Simulation summary

rev-vdW-DF2 predicts that the reaction CH3C(CH3)CHC(CH3)CH3* → Hdmpd* + H* on Ru(10-15) (Hdmpd: 2,4-dimethyl-1,3-pentadiene) (remark: this method missed its lab check) has an activation barrier relative to the adsorbed reactant of 0.14 eV.

r²SCAN+rVV10//rev-vdW-DF2 gives the reaction CH3NH* → CH3* + NH* on Mo(111) (remark: the same calculation in rev-vdW-DF2 missed its lab check) an activation barrier relative to the adsorbed reactant of 1.65 eV.